DFT results

Q: What does BLYP give for Ir substituting for Mg in akimotoite (MgSiO3) (R-3) (1 in 14)?
A: The total spin magnetic moment of the cell is 1 μ_B.

Q: What does r²SCAN give for the ruthenium nickel silicide RuNiSi (No. 62)?
A: The DOS near E_F (about ±0.4 eV) is 0.772 states/eV per atom.

Task: estimate the HSE06 result for a (111) surface slab of iridium aluminum boride Ir6Al2B (≈9-Å-thick layer with the outermost Al substituted by Cd, indices in the ordered crystal's lattice basis).
Answer: calculated energy band gap 0.00 eV

Q: What does r²SCAN+SOC give for the molybdenum phosphide Mo8P5 (No. 6)?
A: The DOS near E_F (about ±0.4 eV) is 0.528 states/eV per atom.

Task: estimate the r²SCAN result for the (0 1 0) face of GeSi5 (No. 13) (slab thickness 10.9 Å, H-passivated) (remark: doubtful: the cell's symmetry or starting geometry may have kept it from a lower structure).
Answer: ionization energy 5.08 eV

Q: What does GGA-PBEsol give for a (111) surface slab of intermetallic VPd3 (~11 Å thick, outermost Pd replaced by Zn)?
A: The calculated energy band gap is 0.00 eV.

Task: estimate the r²SCAN+SOC result for neutral V_Ir (site 1 of 2) in iridium boride Ir3B2 (No. 43) (30 atoms per supercell).
Answer: DOS near E_F (about ±0.4 eV) 0.506 states/eV per atom

Q: What does r²SCAN+SOC give for the (1 1 0) face of intermetallic TaNb2Mo3 (No. 123) (slab thickness = 4.5 Å) (remark: doubtful: it includes the strain energy of another functional's geometry)?
A: The surface energy σ is 2.82 J/m2.

Task: estimate the PBEsol+DMFT result for the calcium chromium oxide Ca2Cr2O5 (No. 8) (remark: not the ground state).
Answer: largest long-lived d-shell local moment in the paramagnetic state 2.877 μ_B and largest equal-time local magnetic moment of any d shell 3.031 μ_B

Q: What does HSE06 give for the (1 0 0) face of intermetallic Co2PtNi3Al6 (No. 10) (slab thickness = 12.2 Å)?
A: The DOS near E_F (about ±0.2 eV) is 0.252 states/eV per atom, the spin polarization P close to the Fermi level is -2.77 % and the maximum local spin moment is 1.740 μ_B.

Task: estimate the HSE06 result for a (100) surface slab of intermetallic Sc2Co2Zn (≈10-Å-thick layer with the outermost Co substituted by Mn, indices in the ordered crystal's lattice basis).
Answer: total magnetic moment per atom 0.65 Bohr magnetons per atom

Q: What does GGA-PBEsol give for the (10-10) face of scandium zirconium nitride Sc2ZrN3 (No. 164) (slab thickness = 11.0 Å)?
A: The electron work function is 3.86 eV.

Q: What does GGA-PBEsol give for Al_Si in barium platinum silicide Ba2PtSi (No. 38) (substitution level 1/8)?
A: The DOS near E_F (about ±0.4 eV) is 0.677 states/eV per atom.

Task: estimate the r²SCANh result for Pb substituting for Si in β-MoSi2 (P6222) (1 in 18).
Answer: calculated width of the largest electronic gap close to E_F 0.460 eV and calculated energy separation between the highest filled and lowest empty states 0.460 eV

Q: What does HSE06 give for the strontium indium gold nitride Sr4InAu3N4 (No. 107) (remark: doubtful: it includes the strain energy of another functional's geometry)?
A: The enthalpy of formation is -0.16 eV atom⁻¹.

Q: What does r²SCAN give for MgB2GeO6 (R-3)?
A: The enthalpy of formation is -2.48 eV atom⁻¹.

Task: estimate the rMS-RPBEl result for Cu substituting for Ni in MgNiSi (Pnma) (1 in 8).
Answer: DOS near E_F (about ±0.4 eV) 0.359 states/eV per atom

Task: estimate the r²SCAN+D3(BJ)-ATM result for the (1 0 0) face of intermetallic Pt2AuGa2 (No. 127) (slab thickness = 7.4 Å).
Answer: surface energy σ 1.47 J/m2

Task: estimate the GGA-PBEsol result for the (11-20) face of AsC2Cr4Ge (No. 187) (slab thickness = 7.3 Å).
Answer: electron work function 4.61 eV

Task: estimate the HSE06 result for the (1 1 0) face of intermetallic Ba3LaAg4 (No. 123) (slab thickness = 8.3 Å).
Answer: DOS near E_F (about ±0.2 eV) 0.843 states/eV per atom

Task: estimate the rSCAN result for Si substituting for C in H6CdI2C2N2O2 (P-1) (1 in 4).
Answer: calculated width of the largest electronic gap close to E_F 3.611 eV and calculated energy separation between the highest filled and lowest empty states 3.611 eV

Task: estimate the HSE12s result for a sheet of Hf2PtSe3Te3 (Cm) (2 layers) (remark: doubtful: this k-mesh is coarse for a metal).
Answer: ionization energy 5.09 eV

Q: What does GGA-PBEsol give for Cl substituting for Se in a sheet of TeSe2 (1 in 24) (remark: doubtful)?
A: The EA is 4.92 eV.

Q: What does r²SCAN give for the (001) surface of CoPd2 (I4/mmm) (5.5 Å film) (remark: doubtful)?
A: The electron work function is 4.66 eV.